Simulation summary

1. amorphous InGaZnO₄ with a low mass density of 4.75 g cm⁻³, In atom (bonded to 5 O; 3.65 Å from the defect) at interstitial H (charge +1; as a hydroxyl; nearest metals Ga at 2.6 Å, In at 2.8 Å, Ga at 2.9 Å, Zn at 3.0 Å and Zn at 3.4 Å): DFT-r2SCAN (remark: such values missed their lab check, which had only other elements; a learned potential made the glass; the sign means little, as η is near 1) ¹¹⁵In quadrupolar coupling constant C_Q 268 MHz, electric field gradient asymmetry parameter 0.95
2. non-crystalline In–Ga–Zn oxide with [In]:[Ga]:[Zn] = 2:1:1, In atom (bonded to 5 O; 2.63 Å from the defect) at interstitial H (charge -1; as a hydroxyl; nearest metals In at 2.6 Å, In at 2.7 Å, Zn at 2.8 Å, Ga at 2.8 Å and Zn at 3.2 Å): DFT-r2SCAN (remark: such values missed their lab check, which had only other elements; a learned potential made the glass; it may ionize in a larger cell; metals trap two of the electrons, and in HSE06 such forms are almost never as stable as charge +1; the sign means little, as η is near 1) ¹¹⁵In quadrupolar coupling constant C_Q -171 MHz, electric field gradient asymmetry parameter 0.93
3. amorphous indium-gallium oxide (3:1 In:Ga), In atom (bonded to 6 O; 2.88 Å from the defect) at an O vacancy holding two H (charge 0; as two H on metals; the missing O was bonded to 2 In and 2 Ga; nearest metals Ga at 2.1 Å, In at 2.1 Å, Ga at 2.2 Å, In at 2.5 Å and Ga at 3.3 Å): LAK on r2SCAN geometries (remark: such values missed their lab check, which had only other elements; a learned potential made the glass; the sign means little, as η is near 1) ¹¹⁵In quadrupolar coupling constant C_Q -151 MHz
4. non-crystalline In–Ga–Zn oxide with [In]:[Ga]:[Zn] = 3:1:1, In atom (bonded to 5 O; to 6 O without the defect; 2.63 Å from the defect) at an O vacancy (charge 0; the missing O was bonded to 3 In; nearest metals In at 1.7 Å, In at 2.0 Å, In at 2.6 Å, Zn at 3.3 Å and In at 3.6 Å): LAK on r2SCAN geometries (remark: such values missed their lab check, which had only other elements; a learned potential made the glass) ¹¹⁵In quadrupolar coupling constant C_Q 306 MHz